Calculated properties

- Ni7 Pd3 (space group C2/m): r2SCAN a-axis lattice constant 13.11 angstrom, cell length b 3.638 angstrom, length of lattice vector c 5.142 angstrom, density 10.10 g cm⁻³, avg. NN distance r_NN 2.528 angstrom, lattice angle β of the conventional cell 101.8 °
- CaMg5Ag2 (space group Immm), (100) surface, 9.0 Å film: PBEsol E_surf 0.81 J/m²
- Cl10 K4 O1 Ru2 (space group I4/mmm): HISS (remark: doubtful: the cells may be in different spin or electronic states, so their differences needn't come from the stated change) calculated maximum bandgap in the neighbourhood of the Fermi energy 2.054 eV, calculated energy separation between the highest filled and lowest empty states 1.709 eV
- Au1 Zn5 (space group P-62m), (10-10) face, 4.1-Å-thick slab: PBEsol work function Φ 4.14 eV
- Br3 Li1 Sn1 (space group R3c), aluminum incorporated on the tin sublattice, substitution level 1/8: HSE06 a-axis lattice constant 7.365 angstrom, length of lattice vector c 19.80 angstrom, per-atom volume change ΔV/V_0 0.372 %
- As3 Au1 Ca2 Cu4 (space group P-4m2): r2SCAN a-axis lattice constant 4.105 angstrom, length of lattice vector c 10.48 angstrom, density 7.113 g cm⁻³, avg. NN distance r_NN 2.559 angstrom, mean separation ⟨d⟩ between gold and its 4 closest neighbors 2.548 angstrom
- H1 Li1 Pd1 (space group P4/mmm): HISS near-Fermi-level density of states (DOS, window half-width ≈ 0.4 eV) 0.109 states/eV per atom
- Ag3 Ir1 Y4 (space group P4/mmm), (110) face, 12.4-Å-thick slab: HSE06 (remark: doubtful) near-Fermi-level density of states (DOS, window half-width ≈ 0.2 eV) 0.586 states/eV per atom
- Ca3 Ni7 Pt2 (space group R-3m), neutral nickel-on-platinum antisite defect, 36-atom supercell, referenced to the pure elements: PET-OMat-S (machine-learned potential) energy of formation 0.65 eV
- CaRuO4 (space group I41/amd), Ir substituting for Ru, 1 in 8: SOGGA (remark: doubtful: it includes the strain energy of another functional's geometry) energy of substitution 2.13 eV
- Ge2 Ru2 Yb1 (space group I4/mmm), neutral missing ytterbium atom, 25-atom supercell, referenced to the pure elements: LAK (remark: doubtful: it includes the strain energy of another functional's geometry) energy of formation 3.45 eV
- Cu5 Ge1 (space group R32), arsenic incorporated on the germanium sublattice, substitution level 1/4: revTPSS near-Fermi-level density of states (DOS, window half-width ≈ 0.4 eV) 0.299 states/eV per atom
- Ni5 Ti3 (space group P4/mmm), (110) face, 8.7-Å-thick slab: r2SCAN near-Fermi-level density of states (DOS, window half-width ≈ 0.2 eV) 0.764 states/eV per atom
- Ru3Rh (space group P63/mmc), Cu substituting for Ru, 1 in 18: r2SCAN energy of substitution 0.64 eV
- Al5 Nb1 Ru1 Ti1 (space group P4/mmm): r2SCAN mean atomic volume 15.3 Å^3/atom
- Al2 Fe3 Si1 (space group P6₃/mmc): MACE-MPA-0 (machine-learned potential) bulk modulus B_0 170 GPa